{"compound": "Fe3B7O14", "space_group": "Cc, no. 9", "method": "r²SCAN+U", "stiffness matrix element C11 [GPa]": 324, "stiffness matrix element C12 [GPa]": 102, "stiffness matrix element C13 [GPa]": 62.8, "stiffness matrix element C22 [GPa]": 324, "stiffness matrix element C23 [GPa]": 67.8, "stiffness matrix element C33 [GPa]": 219}
{"compound": "intermetallic MgNbNi2Sn2", "space_group": "R3m, no. 160", "method": "DFT-r2SCAN", "density of states at the Fermi energy [per eV per atom]": 0.45}
{"compound": "intermetallic Sc5Zr3", "space_group": "Cmmm, no. 65", "method": "DFT-r2SCAN", "enthalpy of formation [eV/atom]": 0.07}
{"compound": "FeCu5Ga2", "space_group": "P4/mmm", "method": "DFT-r2SCAN", "C_abs/V of a small sphere in water (400–700 nm) [μm²/μm³]": 19, "C_abs/V of a small sphere in water (700–1350 nm) [μm²/μm³]": 4.1}